Calculated properties

Compound  Theory  Remark  Result
Bi monomer on Zr(0001)  PBEsol  the same calculation in r2SCAN+rVV10 missed its lab check on barriers  hopping diffusion barrier in the easiest direction 0.082 eV
Hf monomer on W(211)  PBEsol  the same calculation in r2SCAN+rVV10 missed its lab check on barriers  hopping diffusion barrier in the easiest direction 0.579 eV; hopping diffusion barrier in the second easiest direction 2.876 eV; barrier for exchange with a surface atom 2.204 eV
a single Co adatom on Ru(0001) with Mg in a quarter of its top layer  r2SCAN+rVV10  not checked against measurements; the slab's magnetism may be an artefact; the added element's arrangement is assumed  hopping diffusion barrier in the easiest direction 1.032 eV; barrier for exchange with a surface atom 1.964 eV
isolated Co adatom on Al(111) whose top layer contains In at a fraction of 1/4  RPBE  not checked against measurements; the adatom is metastable, as it's lower once it enters or rearranges the surface; functionals disagree on its spin; the added element's arrangement is assumed  hopping diffusion barrier in the easiest direction 0.795 eV; barrier for exchange with a surface atom 0.515 eV
one adsorbed bismuth atom on a dimerized Si(100)-(2×1) surface whose dimer atoms each carry a single chlorine atom  PBEsol  the same calculation in r2SCAN+rVV10 missed its lab check on barriers; the adatom is metastable, as it's lower once it enters or rearranges the surface  hopping diffusion barrier in the easiest direction 0.025 eV; hopping diffusion barrier in the second easiest direction 0.045 eV
single ruthenium adatom on one pseudomorphic layer of Ru on Pt(111)  PBEsol  not checked against measurements; the added element's arrangement is assumed  hopping diffusion barrier in the easiest direction 0.640 eV
isolated Co adatom on Mo(110) whose top layer contains Au at a fraction of 1/4  RPBE  not checked against measurements; functionals disagree on its spin; the added element's arrangement is assumed  hopping diffusion barrier in the easiest direction 0.947 eV; barrier for exchange with a surface atom 0.549 eV
a single Ti adatom on monolayer WS2  rev-vdW-DF2  the same calculation in r2SCAN+rVV10 missed its lab check on barriers; a closer site of lower spin may have been missed; the adatom is metastable, as it's lower once it enters or rearranges the surface; it may sink or react before it hops  hopping diffusion barrier in the easiest direction 0.567 eV